According to hybrid DFT (HSE06), triclinic C19H12N2O2S (P-1, No. 2) has a computed direct gap Eg^dir of 2.42 eV and a computed energy gap including spin-orbit interaction of 2.42 eV.
According to DFT (r2SCAN), orthorhombic CuCaLi3N2 (Imma, No. 74) has a computed direct gap Eg^dir of 0.45 eV.
At the hybrid DFT (HSE06) level, triclinic C24H34O14 (P-1, No. 2) shows a computed direct gap Eg^dir of 5.04 eV and a computed energy gap including spin-orbit interaction of 5.01 eV.
According to r2SCAN+rVV10, GaSF (P3m1) has a computed direct gap Eg^dir of 3.87 eV.